Calculated properties

| formula | system | theory | remark | result |
|---|---|---|---|---|
| otherwise H-covered 4H-SiC(000-1) | reaction SiCl4(g) → SiCl3* + Cl* (dissociative adsorption) at two neighbouring top atoms (bare C and bare C), 0.98 nm² cell | transition-state theory on rev-vdW-DF2//r²SCAN+rVV10 | r2SCAN+rVV10 missed its lab check on barriers; a spin crossing wasn't calculated | log10 of the reaction rate per free site in s⁻¹ from the gas at 1 Torr and 1100 °C 0.7; log10 of the reaction rate per free site in s⁻¹ from the gas at 1 Torr and 1350 °C 1.0; log10 of the reaction rate per free site in s⁻¹ from the gas at 1 Torr and 1600 °C 1.3; log10(k/s⁻¹) from the adsorbed state at 1100 °C 9.7 |
| OH-terminated α-cristobalite SiO2(101), 4.9 single SiOH/nm² | reaction O-H* + SiH4 → O-SiH3* + H2 (first ligand exchange), 1.63 nm² cell | transition-state theory on RPBE//r²SCAN+rVV10 | r2SCAN+rVV10 missed its lab check on barriers | log10 of the reaction rate per free site in s⁻¹ from the gas at 1 Torr and 100 °C -21.6; log10 of the reaction rate per free site in s⁻¹ from the gas at 1 Torr and 200 °C -16.5; log10 of the reaction rate per free site in s⁻¹ from the gas at 1 Torr and 300 °C -13.2; log10 of the reaction rate per free site in s⁻¹ from the gas at 1 Torr and 400 °C -10.9 |
| clean anatase TiO2(001) | etch step *TiF + HF(g) → *TiF-F + H (on 1 OH) (HF splitting its H-F bond; once the site has reacted with 1 HF), 1.28 nm² cell | transition-state theory on RPBE//r²SCAN+rVV10 | not checked against measurements; a barrierless path may exist; a lower path may exist | log10 of the reaction rate per free site (s⁻¹) from the gas at 1 Torr and 25 °C -8.9; log10 of the reaction rate per free site (s⁻¹) from the gas at 1 Torr and 250 °C -3.7; log10 of the reaction rate per free site (s⁻¹) from the gas at 1 Torr and 600 °C -0.9; log10(k/s⁻¹) from the adsorbed state at 25 °C -1.5 |
| Si(111) terminated with one F per outermost Si atom | etch step (*Si)3Si• + CHF3(g) → (*Si)3SiF + CHF2(g) (the dangling bond taking F from CHF3), 1.15 nm² cell | transition-state theory on RPBE//r²SCAN+rVV10 | r2SCAN+rVV10 missed its lab check on barriers; semilocal DFT tends to lower or remove radicals' barriers | log10 of the reaction rate per free site (s⁻¹) from the gas at 1 Torr and 25 °C -13.1; log10 of the reaction rate per free site (s⁻¹) from the gas at 1 Torr and 250 °C -6.2; log10 of the reaction rate per free site (s⁻¹) from the gas at 1 Torr and 600 °C -2.3 |
| hydrogen-terminated Si(001)-2×1 surface with one germanium atom just beneath the reaction site | reaction Si2H6(g) + H* → SiH3* + SiH4(g) (exchange with a surface group; the molecule's Si atom gives one of its own H atoms to the leaving group, and takes the surface's) at a surface Si atom, 2.36 nm² cell | transition-state theory on RPBE//r²SCAN+rVV10 | not checked against measurements | log10 of the reaction rate per free site in s⁻¹ from the gas at 1 Torr and 400 °C -12.5; log10 of the reaction rate per free site in s⁻¹ from the gas at 1 Torr and 600 °C -9.0; log10 of the reaction rate per free site in s⁻¹ from the gas at 1 Torr and 800 °C -6.8; log10 of the reaction rate per free site in s⁻¹ from the gas at 1 Torr and 1000 °C -5.2 |
| Ge(111), with one H on each top Ge atom | etch step (*Ge)3GeH + HBr(g) → (*Ge)3GeBr + H2(g) (HBr replacing H), 1.25 nm² cell | transition-state theory on HSE06-D3(BJ)//r²SCAN+rVV10 with a ωB97M-V cluster correction | r2SCAN+rVV10 missed its lab check on barriers | log10 of the reaction rate per free site in s⁻¹ from the gas phase at 1 Torr and 25 °C -14.2; log10 of the reaction rate per free site in s⁻¹ from the gas phase at 1 Torr and 250 °C -6.5; log10 of the reaction rate per free site in s⁻¹ from the gas phase at 1 Torr and 600 °C -2.3; log10(k/s⁻¹) for barrier crossing from the adsorbed state at 25 °C -6.7 |
| Si(001)-(2×1):H with one Sb atom in the nearest like top-layer position not directly bonded to the reaction site, which is itself not part of the H coverage | reaction SiHCl3(g) → SiHCl2* + Cl* (dissociative adsorption) at the two atoms of one dimer (bare Si and bare Si), no H on Sb, 2.36 nm² cell | transition-state theory on rev-vdW-DF2//r²SCAN+rVV10 | r2SCAN+rVV10 missed its lab check on barriers | log10 of the reaction rate per free site in s⁻¹ from the gas at 1 Torr and 400 °C 2.1; log10 of the reaction rate per free site in s⁻¹ from the gas at 1 Torr and 600 °C 1.9; log10 of the reaction rate per free site in s⁻¹ from the gas at 1 Torr and 800 °C 1.9; log10 of the reaction rate per free site in s⁻¹ from the gas at 1 Torr and 1000 °C 1.9; log10(k/s⁻¹) from the adsorbed state at 400 °C 10.4; log10(k/s⁻¹) from the adsorbed state at 600 °C 10.7 |
| amorphous-state HfF4 | ligand transfer F* + AlCl(CH3)2 → Cl* + AlF(CH3)2, which hands Cl to a top Hf atom (originally bonded to 6 F), 1.39 nm² cell | transition-state theory on rev-vdW-DF2//r²SCAN+rVV10 | r2SCAN+rVV10 missed its lab check on barriers; a barrierless path may exist; a lower path may exist; much of the barrier may be the way back from a partly reacted state; one site of one small amorphous model; the products lie above the transition state | log10 of the reaction rate per free site (s⁻¹) from the gas at 1 Torr and 350 °C 4.6 |
| pristine NiAl(110) surface | etch step NF3(g) → F (on 1 Al) + 2 F (each on 2 Al) + N (on 2 Al and 2 Ni) (NF3 breaking its N-F bond), 0.92 nm² cell | transition-state theory on r²SCAN+rVV10 | not checked against measurements | log10 of the reaction rate per free site (s⁻¹) from the gas at 1 Torr and 25 °C 0.7; log10 of the reaction rate per free site (s⁻¹) from the gas at 1 Torr and 250 °C 1.3; log10 of the reaction rate per free site (s⁻¹) from the gas at 1 Torr and 600 °C 1.9; log10(k/s⁻¹) from the adsorbed state at 25 °C 8.8; log10(k/s⁻¹) from the adsorbed state at 250 °C 10.0 |
| clean β-Si3N4(0001) | etch step CH3Cl(g) → CH3 (on 1 N) + Cl (on 1 Si) (CH3Cl breaking its C-Cl bond), 1.50 nm² cell | transition-state theory on HSE06-D3(BJ)//r²SCAN+rVV10 | not checked against measurements; the surface is metastable, as it has a lower form | log10 of the reaction rate per free site (s⁻¹) from the gas at 1 Torr and 250 °C 2.1; log10 of the reaction rate per free site (s⁻¹) from the gas at 1 Torr and 600 °C 1.9; log10(k/s⁻¹) from the adsorbed state at 25 °C -5.1; log10(k/s⁻¹) from the adsorbed state at 250 °C 2.3; log10(k/s⁻¹) from the adsorbed state at 600 °C 6.2 |
| clean Si0.25Ge0.75(001)-2×1, strained to the lattice of Si (−3.0%) | reaction SiH4(g) → SiH3* + H* (dissociative adsorption) at the two atoms of one dimer (bare Si and bare Si), 2.36 nm² cell | transition-state theory on r²SCAN+rVV10 | this method missed its lab check on barriers; one random arrangement of the alloy | log10 of the reaction rate per free site in s⁻¹ from the gas at 1 Torr and 300 °C 3.0; log10 of the reaction rate per free site in s⁻¹ from the gas at 1 Torr and 400 °C 3.0; log10 of the reaction rate per free site in s⁻¹ from the gas at 1 Torr and 500 °C 3.0; log10(k/s⁻¹) from the adsorbed state at 300 °C 9.6; log10(k/s⁻¹) from the adsorbed state at 400 °C 9.9; log10(k/s⁻¹) from the adsorbed state at 500 °C 10.2 |
| hydroxylated rutile SnO2(110) with 4.7 terminal OH and 4.7 μ-OH per nm² | reaction O-H* + GaMe3 → O-GaMe2* + CH4 (first ligand exchange), 1.29 nm² cell | transition-state theory on rev-vdW-DF2//r²SCAN+rVV10 | r2SCAN+rVV10 missed its lab check on barriers; a higher saddle may lie on the way; sensitive to the slab's thickness | log10 of the reaction rate per free site in s⁻¹ from the gas at 1 Torr and 100 °C 3.4; log10 of the reaction rate per free site in s⁻¹ from the gas at 1 Torr and 200 °C 2.7; log10 of the reaction rate per free site in s⁻¹ from the gas at 1 Torr and 300 °C 2.2; log10 of the reaction rate per free site in s⁻¹ from the gas at 1 Torr and 400 °C 1.9; log10(k/s⁻¹) from the adsorbed state at 100 °C 8.5; log10(k/s⁻¹) from the adsorbed state at 200 °C 9.3 |
| uncovered Ru(0001) surface | etch step CF4(g) → CF3 (on 1 Ru) + F (on 3 Ru) (CF4 breaking its C-F bond), 1.01 nm² cell | transition-state theory on RPBE//r²SCAN+rVV10 | not checked against measurements | log10 of the reaction rate per free site (s⁻¹) from the gas at 1 Torr and 25 °C -27.7; log10 of the reaction rate per free site (s⁻¹) from the gas at 1 Torr and 250 °C -14.0; log10 of the reaction rate per free site (s⁻¹) from the gas at 1 Torr and 600 °C -6.4 |
| clean GaAs(001)-c(4×4)α surface | reaction AsH3(g) → AsH2* + H* (dissociative adsorption; AsH2 goes to the Ga atom and H to the As atom) at the two atoms of one dimer (bare Ga and bare As), the dimer is the middle one of its block, 1.28 nm² cell | transition-state theory on r²SCAN+rVV10 | this method missed its lab check on barriers | log10 of the reaction rate per free site in s⁻¹ from the gas at 1 Torr and 400 °C -1.5; log10 of the reaction rate per free site in s⁻¹ from the gas at 1 Torr and 550 °C -0.7; log10 of the reaction rate per free site in s⁻¹ from the gas at 1 Torr and 700 °C -0.1; log10(k/s⁻¹) from the adsorbed state at 400 °C 4.4; log10(k/s⁻¹) from the adsorbed state at 550 °C 6.0; log10(k/s⁻¹) from the adsorbed state at 700 °C 7.0 |
| GaN(10-10) surface passivated with one fluorine atom on every top-layer gallium and one hydrogen atom on every top-layer nitrogen | etch step *NH + HBr(g) → Br (on 1 Ga) + *NH-H (HBr splitting its H-Br bond), 0.99 nm² cell | transition-state theory on RPBE//r²SCAN+rVV10 | not checked against measurements | log10 of the reaction rate per free site in s⁻¹ from the gas phase at 1 Torr and 25 °C -33.5; log10 of the reaction rate per free site in s⁻¹ from the gas phase at 1 Torr and 250 °C -18.1; log10 of the reaction rate per free site in s⁻¹ from the gas phase at 1 Torr and 600 °C -9.8 |